{"formula": "BeS₂", "sg": "I4̄2d, No. 122", "xc": "r2SCAN meta-GGA", "density [g/cm³]": 2.35, "energy above competing phases [meV/atom]": 221, "cohesive energy [eV/atom]": 3.83}